DFT results

With DFT-HSE06, we obtain for an O-vacancy defect with NH added, near the a-SiO₂/a-InGaZnO₄ heterointerface (1.3 angstroms inside the InGaZnO₄ (amorphous) from interface 1) (remark: one site in one model; the passivant doesn't stay bonded at the defect; the defect moves or rebonds away from this site; an unsure charge correction; this method missed its lab check) an Et − Ev (+6/0), a-InGaZnO₄ of 1.42 eV.